Task: estimate the HSEsol result for InAl3N3As (No. 156).
Answer: computed bandgap 0.0 eV

Task: estimate the EAM (force field) result for WAgNi4 (No. 216).
Answer: arithmetic mean of the Voigt and Reuss shear moduli 69.37 GPa, VRH-averaged elastic modulus E 183.2 GPa, elastic modulus C11 244.9 GPa, elastic modulus C12 132.7 GPa, elastic modulus C44 79.95 GPa and Poisson's ratio (Voigt–Reuss–Hill average) 0.321

Task: estimate the GGA-PBEsol result for Sr2Si3Ge (No. 25).
Answer: longitudinal acoustic velocity (polycrystalline average) 4.586 km s⁻¹, transverse sound velocity v_t of the polycrystalline aggregate 2.541 km s⁻¹ and Debye temperature Θ_D from the average sound velocity 295.8 K

Q: What does HSEsol give for MgTlBi (No. 216)?
A: The computed bandgap is 0.5 eV.

Q: What does TPSS give for Hf3ZrCN3 (I4mm) (on the lattice of Hf3TiCN3)?
A: The DOS near E_F (about ±0.2 eV) is 0.254 states/eV per atom.

Q: What does GGA-PBEsol give for CsRb2NbSe3Te (No. 8) (+3% [010] uniaxial strain)?
A: The volume is 38 Å^3/atom.

Task: estimate the HSEsol+SOC result for MgHgBeS3 (No. 44) (-1.5% (001) biaxial strain).
Answer: min. optical phonon freq. at Γ (imag. as negative) 40.99 cm⁻¹

Q: What does r²SCAN give for SrPdZn3 (I4mm)?
A: The volume is 20 Å^3/atom.

Q: What does vdW-DF-cx give for Ti4Ir (No. 87)?
A: The computed bandgap is 0.0 eV.

Q: What does HSE12s give for DyCoSi3 (No. 107) (lattice fixed to that of DyIrSi3)?
A: The net spin moment is 1.0 μB/atom.

Task: estimate the HSE12+SOC result for In4NSb3 (P3m1).
Answer: computed bandgap 0.0 eV

Task: estimate the GGA-PBEsol result for MgYSn2 (No. 123) (sheared by +1.5% between the [001] and [110] axes).
Answer: DOS near E_F (about ±0.2 eV) 0.466 states/eV per atom, mean magnitude of the group velocity on the Fermi surface 6.905 10⁵ m/s, energy relative to the unstrained structure 0.525 meV/atom and shear stress 0.464 GPa